Crystal	Symmetry	Method	Result
orthorhombic Hf₃SiC	Cmcm, orthorhombic	DFT-r2SCAN	nearest-neighbour bond length d(Hf–C) 2.26 Å; nearest-neighbour bond length d(Hf–Si) 2.72 Å
monoclinic CuSbF₅	C2/c, monoclinic	r²SCAN+rVV10	nearest-neighbour bond length d(Cu–F) 1.89 Å; nearest-neighbour bond length d(Sb–F) 1.96 Å
monoclinic rubidium potassium technetium oxide (Rb₂K₃TcO₆)	C2/m, monoclinic	DFT-r2SCAN	nearest-neighbour bond length d(Tc–O) 1.89 Å; nearest-neighbour bond length d(K–O) 2.59 Å; nearest-neighbour bond length d(Rb–O) 2.71 Å
tetragonal Np₂O₂BrCl	P4mm, tetragonal	r²SCAN+U	nearest-neighbour bond length d(Np–O) 2.36 Å; nearest-neighbour bond length d(Np–Cl) 3.14 Å; nearest-neighbour bond length d(Np–Br) 3.23 Å
La2Mg	I4/mmm	DFT-r2SCAN	nearest-neighbour bond length d(La–Mg) 3.44 Å
trigonal lithium strontium plutonium bromide (LiSrPuBr₆)	P3̄1c, trigonal	r²SCAN+U	nearest-neighbour bond length d(Li–Br) 2.77 Å; nearest-neighbour bond length d(Pu–Br) 2.89 Å; nearest-neighbour bond length d(Sr–Br) 3.07 Å
tetragonal Ba-Pd-Ga-Sn compound BaPd₂GaSn	P4/nmm, tetragonal	DFT-r2SCAN	nearest-neighbour bond length d(Pd–Ga) 2.59 Å; nearest-neighbour bond length d(Pd–Sn) 2.76 Å; nearest-neighbour bond length d(Ba–Pd) 3.40 Å
hexagonal Ti-Cu-Ga compound Ti₅CuGa₃	P6₃/mcm, hexagonal	DFT-r2SCAN	nearest-neighbour bond length d(Ti–Ga) 2.61 Å; nearest-neighbour bond length d(Ti–Cu) 2.67 Å; shortest Ti–Ti distance 2.68 Å
rhombohedral lithium thallium plutonium oxide (Li₂TlPuO₆)	R3, rhombohedral	DFT-r2SCAN	nearest-neighbour bond length d(Li–O) 1.97 Å; nearest-neighbour bond length d(Pu–O) 2.00 Å; nearest-neighbour bond length d(Tl–O) 2.21 Å
orthorhombic Zr-Pd-Ga compound ZrPdGa₂	Cmcm, orthorhombic	DFT-r2SCAN	shortest Ga–Ga distance 2.54 Å; nearest-neighbour bond length d(Pd–Ga) 2.54 Å; nearest-neighbour bond length d(Zr–Pd) 2.85 Å
triclinic Fe-Pd-Pt compound Fe₂Pd₇Pt₂	P1̄, triclinic	DFT-r2SCAN	nearest-neighbour bond length d(Fe–Pt) 2.65 Å; nearest-neighbour bond length d(Fe–Pd) 2.68 Å; nearest-neighbour bond length d(Pd–Pt) 2.69 Å
triclinic C₄H₁₄N₂O₁₆Se₆Zn₂	P1̄, triclinic	r²SCAN+rVV10	nearest-neighbour bond length d(H–O) 1.01 Å; nearest-neighbour bond length d(N–H) 1.04 Å; nearest-neighbour bond length d(H–C) 1.09 Å; nearest-neighbour bond length d(Se–O) 1.67 Å; nearest-neighbour bond length d(Zn–O) 2.06 Å
orthorhombic Mg-Au-Ga compound Mg₃Au₂Ga₃	Cmcm, orthorhombic	DFT-r2SCAN	shortest Ga–Ga distance 2.55 Å; nearest-neighbour bond length d(Au–Ga) 2.56 Å; nearest-neighbour bond length d(Mg–Ga) 2.73 Å; nearest-neighbour bond length d(Mg–Au) 2.81 Å
monoclinic C₁₉H₁₆AuClN₂	Cc, monoclinic	r²SCAN+rVV10	nearest-neighbour bond length d(H–C) 1.08 Å; shortest C–C distance 1.35 Å; nearest-neighbour bond length d(N–C) 1.35 Å; nearest-neighbour bond length d(Au–C) 1.98 Å; nearest-neighbour bond length d(Au–Cl) 2.31 Å
rhombohedral sodium thallium neptunium sulfide (NaTl₄Np₃S₈)	R3̄m, rhombohedral	r²SCAN+rVV10	nearest-neighbour bond length d(Np–S) 2.72 Å; nearest-neighbour bond length d(Na–S) 2.86 Å; nearest-neighbour bond length d(Tl–S) 3.14 Å
Sc2PS	R-3m	DFT-r2SCAN	nearest-neighbour bond length d(Sc–P) 2.60 Å; nearest-neighbour bond length d(Sc–S) 2.67 Å